Calculations on the bond scission of adsorbed CH<sub>2</sub>CHN(CH<sub>2</sub>)CH<sub>2</sub> that gives CH<sub>2</sub>CHNCH<sub>2</sub>* and CH<sub>2</sub>* on the Si-terminated (111) surface of NiSi<sub>2</sub> with harmonic transition-state theory on rev-vdW-DF2 (remark: this method missed its lab check on barriers) yield a log10 of the rate constant of the forward reaction in s⁻¹ at 200 °C of -0.6, a log10 of the rate constant of the forward reaction in s⁻¹ at 300 °C of 1.9, a log10 of the rate constant of the forward reaction in s⁻¹ at 400 °C of 3.7 and a log10 k<sub>b</sub> (s⁻¹ per site, unit coverages) at 300 °C of 5.4.
With DD-PBE0 on HSE06 geometries, we obtain for a complex of a Sb substitutional and a C interstitial defect in diamond cubic Si (charge 0, spin 1/2, about Cs symmetry, nucleus: Si with 4 Si at 2.33 to 2.36 Å, 3.71 Å from the atom with the most spin, mean of 2 alike) (remark: the isotropic part lacks core polarization) an isotropic HFCC of ²⁹Si of -19.7 MHz and a ²⁹Si anisotropic HFCC A<sub>aniso</sub> (A∥ = A<sub>iso</sub> + 2A_aniso) of -2.96 MHz.
Calculations on the reaction Sc(TMEDA)* + 3 F* → Sc vacancy + ScF3(TMEDA)(g) (TMEDA = tetramethylethylenediamine) at a top Sc atom (originally bonded to 5 F) on fivefold site of ScF<sub>3</sub>(100) (1.62 nm² cell) with ωB97M-V//r2SCAN+rVV10 (remark: not checked against measurements; the vacancy's form may be peculiar to r2SCAN+rVV10) yield an E<sub>des</sub> of the etch product of 5.38 eV.
With CCSD(T)//ωB97X-D3(BJ), we obtain for gaseous GeClBr (name: bromochlorogermylene) a vertical ionization energy of 10.20 eV.
With RPBE on r2SCAN geometries, we obtain for vacancy-assisted Mo migration in NTi<sub>2</sub> (P4<sub>2</sub>/mnm) (on Ti's site, paired with a vacancy of Ti) (remark: not checked against measurements) a solute–vacancy binding energy (positive = attractive) of 0.21 eV.
Calculations on the gas-phase protolysis NiCp2 + HI → NiCpI + CpH with transition-state theory with Eckart tunneling on r2SCAN-D4//ωB97X-D3(BJ) (remark: the same calculation in ωB97M-V missed its lab check on rates) yield a log₁₀ of the rate coefficient in cm³ molecule⁻¹ s⁻¹ at 100 °C in the high-pressure limit of -20.5, a log₁₀ of the rate coefficient in cm³ molecule⁻¹ s⁻¹ at 200 °C in the high-pressure limit of -18.9, a log₁₀ of the rate coefficient in cm³ molecule⁻¹ s⁻¹ at 300 °C in the high-pressure limit of -17.7 and a log₁₀ of the rate coefficient in cm³ molecule⁻¹ s⁻¹ at 400 °C in the high-pressure limit of -16.9.
Calculations on perovskite CaTiO3 with 3 Sn for Ti in 8 formula units (one quasi-random cell, stress-free, space group P1, pseudocubic axes a ≤ b ≤ c, single domain at 0 K and fixed strain) with DFT (LDA) (remark: the same calculation in r2SCAN+rVV10 missed its lab check; the cell is polar, so this may be a frozen ferroelectric's response; r2SCAN+rVV10 overestimates undoped CaTiO3's permittivity) yield a lowest principal static dielectric constant of 47.1, an intermediate principal value of the static permittivity tensor of 92.5 and a largest principal static dielectric constant of 120.
With DFT (r2SCAN), we obtain for Cl bound to the Al vacancy in Al<sub>3</sub>Ti (I4/mmm) (the lowest of the inequivalent Al sites, Cl next to 4 Ti and 8 Al) (remark: rough, from a coarse k-mesh) a defect relaxation volume of 1.4 Å3.